First-principles data

Calculations on a freestanding 0.44-nm-thick (0001)-oriented thin film of NbSi₂ (P6₂22) (conduction along [112̄0] at 300 K, 2 atomic planes thick) with PBEsol + non-self-consistent spin-orbit coupling on rescaled r2SCAN geometries (remark: not checked against measurements) yield a ballistic conductance per width (Fermi level shifted by -0.2 eV) of 3.25 G₀/nm, a ballistic conductance per width (Fermi level shifted by -0.1 eV) of 3.36 G₀/nm, a ballistic conductance per width (Fermi level shifted by +0.1 eV) of 3.52 G₀/nm and a ballistic conductance per width (Fermi level shifted by +0.2 eV) of 3.20 G₀/nm. Calculations on a free-standing 1.17 nm thick (110) film of Ta (Im-3m) (5 atomic layers, with 6.5 Cl atoms/nm² adsorbed in an ordered layer on the top face, 300 K, current along [001]) with PBEsol on rescaled r2SCAN geometries (remark: not checked against measurements) yield a ballistic conductance per width (Fermi level shifted by -0.2 eV) of 22.4 G₀/nm, a ballistic conductance per width (Fermi level shifted by -0.1 eV) of 22.3 G₀/nm, a ballistic conductance per width (Fermi level shifted by +0.1 eV) of 20.6 G₀/nm and a ballistic conductance per width (Fermi level shifted by +0.2 eV) of 19.8 G₀/nm. Calculations on a freestanding 0.39-nm-thick (001)-oriented thin film of MoSi₂ (I4/mmm) ([010] transport at 300 K, 3 atomic layers, two Si-terminated surfaces with an as-cut outer Si–Mo interlayer distance of 1.29 Å) with RPBE on rescaled r2SCAN geometries (remark: not checked against measurements; the relaxation wasn't fully converged; functionals differ widely on its moments) yield a ballistic conductance per width (Fermi level shifted by -0.2 eV) of 7.40 G₀/nm, a ballistic conductance per width (Fermi level shifted by -0.1 eV) of 7.90 G₀/nm, a ballistic conductance per width (Fermi level shifted by +0.1 eV) of 7.95 G₀/nm and a ballistic conductance per width (Fermi level shifted by +0.2 eV) of 6.60 G₀/nm. Calculations on a freestanding 0.68-nm-thick (110)-oriented thin film of WSi₂ (I4/mmm) (thickness: 3 atomic layers, top-side adsorbate: ordered H at 5.6 atoms/nm², temperature: 300 K, transport direction: [11̄1̄]) with PBEsol + non-self-consistent spin-orbit coupling on rescaled r2SCAN geometries (remark: not checked against measurements) yield a ballistic conductance per width of 5.64 G₀/nm, a ballistic conductance per cross-sectional area of 0.641 ×10¹⁵ S/m², a ratio to the bulk's ballistic conductance per area of 3.92, a ratio to the bulk's conductivity (at the same constant relaxation time) of 1.70 and a ratio to the clean film's ballistic conductance (along the same crystal direction) of 0.830. Calculations on a freestanding 1.74-nm-thick (110)-oriented thin film of Ag (Fm3̄m) (conduction along [11̄0] at 300 K, 12 atomic planes thick) with RPBE on rescaled r2SCAN geometries (remark: not checked against measurements) yield a ballistic conductance per width (Fermi level shifted by -0.2 eV) of 19.4 G₀/nm, a ballistic conductance per width (Fermi level shifted by -0.1 eV) of 19.6 G₀/nm, a ballistic conductance per width (Fermi level shifted by +0.1 eV) of 20.3 G₀/nm and a ballistic conductance per width (Fermi level shifted by +0.2 eV) of 20.4 G₀/nm. With RPBE on rescaled r2SCAN geometries, we obtain for a freestanding 2.95-nm-thick (110)-oriented thin film of RuAl (Pm3̄m) (thickness: 14 atomic layers, top-side adsorbate: ordered F at 7.9 atoms/nm², temperature: 300 K, transport direction: [001]) (remark: not checked against measurements; functionals differ widely on its moments) a ballistic conductance per width of 44.2 G₀/nm, a ballistic conductance per cross-sectional area of 1.15 ×10¹⁵ S/m², a ratio to the bulk's ballistic conductance per area of 0.924, a ratio to the bulk's conductivity (at the same constant relaxation time) of 0.756 and a ratio to the clean film's ballistic conductance (along the same crystal direction) of 0.979. With PBEsol on rescaled r2SCAN geometries, we obtain for a freestanding 1.02-nm-thick (100)-oriented thin film of Al₃Sc (Pm3̄m) (5 atomic planes, Al termination on each side, ordered Cl adsorption on the top surface at 6 atoms nm⁻², [010] transport at 300 K) (remark: not checked against measurements) a ballistic conductance per width (Fermi level shifted by -0.2 eV) of 6.11 G₀/nm, a ballistic conductance per width (Fermi level shifted by -0.1 eV) of 5.48 G₀/nm, a ballistic conductance per width (Fermi level shifted by +0.1 eV) of 6.40 G₀/nm and a ballistic conductance per width (Fermi level shifted by +0.2 eV) of 7.03 G₀/nm. Calculations on a freestanding 0.63-nm-thick (110)-oriented thin film of RhAl (Pm3̄m) (thickness: 3 atomic layers, top-side adsorbate: ordered N at 8 atoms/nm², temperature: 300 K, transport direction: [11̄0]) with RPBE on rescaled r2SCAN geometries (remark: not checked against measurements; functionals differ widely on its moments) yield a ballistic conductance per width (Fermi level shifted by -0.2 eV) of 5.62 G₀/nm, a ballistic conductance per width (Fermi level shifted by -0.1 eV) of 5.26 G₀/nm, a ballistic conductance per width (Fermi level shifted by +0.1 eV) of 3.85 G₀/nm and a ballistic conductance per width (Fermi level shifted by +0.2 eV) of 2.86 G₀/nm. Calculations on a freestanding 0.66-nm-thick (111)-oriented thin film of Rh (Fm3̄m) (conduction along [12̄1] at 300 K, 3 atomic planes thick) with PBEsol on rescaled r2SCAN geometries (remark: not checked against measurements) yield a ballistic conductance per width (Fermi level shifted by -0.2 eV) of 18.7 G₀/nm, a ballistic conductance per width (Fermi level shifted by -0.1 eV) of 18.5 G₀/nm, a ballistic conductance per width (Fermi level shifted by +0.1 eV) of 17.0 G₀/nm and a ballistic conductance per width (Fermi level shifted by +0.2 eV) of 17.5 G₀/nm. Calculations on a freestanding 0.91-nm-thick (010)-oriented thin film of TiSi (Pnma) (conduction along [100] at 300 K, 5 atomic planes thick) with RPBE on rescaled r2SCAN geometries (remark: not checked against measurements; very sensitive to the Fermi level) yield a ballistic conductance per width of 1.70 G₀/nm, a ballistic conductance per cross-sectional area of 0.144 ×10¹⁵ S/m², a ratio to the bulk's ballistic conductance per area of 0.592 and a ratio to the bulk's conductivity (at the same constant relaxation time) of 0.274. With PBEsol on rescaled r2SCAN geometries, we obtain for a freestanding 2.16-nm-thick (0001)-oriented thin film of TaN (P6̄m2) (conduction along [11̄00] at 300 K, 15 layers of atoms, each face ending in tantalum) (remark: not checked against measurements; functionals differ widely on its moments) a ballistic conductance per width (Fermi level shifted by -0.2 eV) of 11.1 G₀/nm, a ballistic conductance per width (Fermi level shifted by -0.1 eV) of 10.5 G₀/nm, a ballistic conductance per width (Fermi level shifted by +0.1 eV) of 7.59 G₀/nm and a ballistic conductance per width (Fermi level shifted by +0.2 eV) of 6.33 G₀/nm. With PBEsol + non-self-consistent spin-orbit coupling on rescaled r2SCAN geometries, we obtain for a freestanding 1.11-nm-thick (111)-oriented thin film of Ir (Fm3̄m) (thickness: 5 atomic layers, top-side adsorbate: ordered N at 7.8 atoms/nm², temperature: 300 K, transport direction: [12̄1]) (remark: not checked against measurements) a ballistic conductance per width of 19.6 G₀/nm, a ballistic conductance per cross-sectional area of 1.37 ×10¹⁵ S/m², a ratio to the bulk's ballistic conductance per area of 0.714, a ratio to the bulk's conductivity (at the same constant relaxation time) of 0.468 and a ratio to the clean film's ballistic conductance (along the same crystal direction) of 0.799. Calculations on a free-standing 1.07 nm thick (0001) film of Ru (P63/mmc) (5 atomic layers, with 7.9 Cl atoms/nm² adsorbed in an ordered layer on the top face, 300 K, current along [1-100]) with PBEsol on rescaled r2SCAN geometries (remark: not checked against measurements; the adsorbed atoms are so close that they probably repel and overlap) yield a ballistic conductance per width (Fermi level shifted by -0.2 eV) of 18.2 G₀/nm, a ballistic conductance per width (Fermi level shifted by -0.1 eV) of 19.5 G₀/nm, a ballistic conductance per width (Fermi level shifted by +0.1 eV) of 20.4 G₀/nm and a ballistic conductance per width (Fermi level shifted by +0.2 eV) of 21.0 G₀/nm. Calculations on a freestanding 1.48-nm-thick (110)-oriented thin film of IrAl (Pm3̄m) (conduction along [001] at 300 K, 7 atomic planes thick) with PBEsol + non-self-consistent spin-orbit coupling on rescaled r2SCAN geometries (remark: not checked against measurements) yield a ballistic conductance per width (Fermi level shifted by -0.2 eV) of 12.3 G₀/nm, a ballistic conductance per width (Fermi level shifted by -0.1 eV) of 11.6 G₀/nm, a ballistic conductance per width (Fermi level shifted by +0.1 eV) of 10.2 G₀/nm and a ballistic conductance per width (Fermi level shifted by +0.2 eV) of 9.38 G₀/nm. With RPBE on rescaled r2SCAN geometries, we obtain for a freestanding 4.97-nm-thick (0001)-oriented thin film of Os (P6₃/mmc) (conduction along [112̄0] at 300 K, 23 atomic planes thick) (remark: not checked against measurements) a ballistic conductance per width of 78.2 G₀/nm, a ballistic conductance per cross-sectional area of 1.21 ×10¹⁵ S/m², a ratio to the bulk's ballistic conductance per area of 1.03 and a ratio to the bulk's conductivity (at the same constant relaxation time) of 0.972. With r²SCAN, we obtain for a freestanding 0.21-nm-thick (111)-oriented thin film of Cu (Fm3̄m) (conduction along [101̄] at 300 K, thickness of 1 atomic plane) (remark: not checked against measurements) a ballistic conductance per width of 3.58 G₀/nm, a ballistic conductance per cross-sectional area of 1.34 ×10¹⁵ S/m², a ratio to the bulk's ballistic conductance per area of 1.14 and a ratio to the bulk's conductivity (at the same constant relaxation time) of 1.28. With r²SCAN, we obtain for a freestanding 0.47-nm-thick (110)-oriented thin film of Nb (Im3̄m) (conduction along [001] at 300 K, 2 atomic planes thick) (remark: not checked against measurements) a ballistic conductance per width (Fermi level shifted by -0.2 eV) of 12.4 G₀/nm, a ballistic conductance per width (Fermi level shifted by -0.1 eV) of 12.8 G₀/nm, a ballistic conductance per width (Fermi level shifted by +0.1 eV) of 11.7 G₀/nm and a ballistic conductance per width (Fermi level shifted by +0.2 eV) of 11.1 G₀/nm. Calculations on a freestanding 0.41-nm-thick (111)-oriented thin film of NiAl (Pm3̄m) (conduction along [101̄] at 300 K, 5 layers of atoms, each face ending in aluminum) with r²SCAN (remark: not checked against measurements) yield a ballistic conductance per width (Fermi level shifted by -0.2 eV) of 6.23 G₀/nm, a ballistic conductance per width (Fermi level shifted by -0.1 eV) of 5.63 G₀/nm, a ballistic conductance per width (Fermi level shifted by +0.1 eV) of 4.12 G₀/nm and a ballistic conductance per width (Fermi level shifted by +0.2 eV) of 3.29 G₀/nm. With r²SCAN, we obtain for a freestanding 0.8-nm-thick (0001)-oriented thin film of MoP (P6̄m2) (5 atomic planes, Mo termination on each side, ordered N adsorption on the top surface at 5.5 atoms nm⁻², [112̄0] transport at 300 K) (remark: not checked against measurements) a ballistic conductance per width of 3.54 G₀/nm, a ballistic conductance per cross-sectional area of 0.345 ×10¹⁵ S/m², a ratio to the bulk's ballistic conductance per area of 0.575 and a ratio to the bulk's conductivity (at the same constant relaxation time) of 0.197. With PBEsol + non-self-consistent spin-orbit coupling on rescaled r2SCAN geometries, we obtain for a freestanding 0.59-nm-thick (001)-oriented thin film of NbAs (I4₁md) (asymmetric slab of 4 atomic layers, ordered Cl adlayer (8.3 atoms/nm²) on the Nb-terminated top surface, 300 K, transport along the higher-conductivity in-plane <100> direction) (remark: not checked against measurements) a ballistic conductance per width (Fermi level shifted by -0.2 eV) of 6.02 G₀/nm, a ballistic conductance per width (Fermi level shifted by -0.1 eV) of 6.13 G₀/nm, a ballistic conductance per width (Fermi level shifted by +0.1 eV) of 5.32 G₀/nm and a ballistic conductance per width (Fermi level shifted by +0.2 eV) of 3.82 G₀/nm. With PBEsol on rescaled r2SCAN geometries, we obtain for a freestanding 0.77-nm-thick (100)-oriented thin film of NiSi (Pnma) (12-atomic-layer slab, both surfaces Si-terminated, unrelaxed spacing of 0.87 Å to the subsurface Ni layer, ordered N adlayer (5.4 atoms/nm²) on the top surface, T = 300 K, transport along [001]) (remark: not checked against measurements; partly reconstructed from the ideal cut) a ballistic conductance per width of 2.45 G₀/nm, a ballistic conductance per cross-sectional area of 0.248 ×10¹⁵ S/m², a ratio to the bulk's ballistic conductance per area of 0.485, a ratio to the bulk's conductivity (at the same constant relaxation time) of 0.231 and a ratio to the clean film's ballistic conductance (along the same crystal direction) of 0.593. With r²SCAN, we obtain for a freestanding 0.64-nm-thick (001)-oriented thin film of TiSi₂ (Fddd) (a < b < c, 3 atomic layers thick, T = 300 K, transport along [11̄0]) (remark: not checked against measurements) a ballistic conductance per width (Fermi level shifted by -0.2 eV) of 4.42 G₀/nm, a ballistic conductance per width (Fermi level shifted by -0.1 eV) of 4.40 G₀/nm, a ballistic conductance per width (Fermi level shifted by +0.1 eV) of 4.83 G₀/nm and a ballistic conductance per width (Fermi level shifted by +0.2 eV) of 5.19 G₀/nm. Calculations on a freestanding 0.8-nm-thick (100)-oriented thin film of CuAl₂ (I4/mcm) (8 atomic layers, Al termination on both faces, as-cut d12 = 1.09 Å to the subsurface Al layer, ordered F overlayer on the top face, coverage 3.5 atoms nm⁻², T = 300 K, I ∥ [010]) with RPBE on rescaled r2SCAN geometries (remark: not checked against measurements) yield a ballistic conductance per width of 8.20 G₀/nm, a ballistic conductance per cross-sectional area of 0.779 ×10¹⁵ S/m², a ratio to the bulk's ballistic conductance per area of 0.826, a ratio to the bulk's conductivity (at the same constant relaxation time) of 0.687 and a ratio to the clean film's ballistic conductance (along the same crystal direction) of 1.06. Calculations on a freestanding 1.78-nm-thick (110)-oriented thin film of Mo (Im3̄m) (thickness: 8 atomic layers, top-side adsorbate: ordered N at 7.1 atoms/nm², temperature: 300 K, transport direction: [11̄1̄]) with PBEsol on rescaled r2SCAN geometries (remark: not checked against measurements) yield a ballistic conductance per width (Fermi level shifted by -0.2 eV) of 23.4 G₀/nm, a ballistic conductance per width (Fermi level shifted by -0.1 eV) of 23.7 G₀/nm, a ballistic conductance per width (Fermi level shifted by +0.1 eV) of 23.2 G₀/nm and a ballistic conductance per width (Fermi level shifted by +0.2 eV) of 24.9 G₀/nm.